Calculations on Na2TlInI4 (P2/m) with LDA yield a calculated smallest direct gap of 2.212 eV.